First-principles data

non-crystalline InGaZnO₄, O atom (bonded to 1 In, 1 Ga and 1 Zn; 2.85 Å from the defect) at an O vacancy holding two H (charge +2; as one H on metal and a hydroxyl; the missing O was bonded to 2 In, 1 Ga and 1 Zn; nearest metals In at 2.0 Å, Zn at 2.1 Å, Ga at 2.3 Å, In at 2.8 Å and Zn at 3.2 Å); LAK on r²SCAN geometries (remark: such values missed their lab check; a learned potential made the glass); C_Q(¹⁷O): 4.44 MHz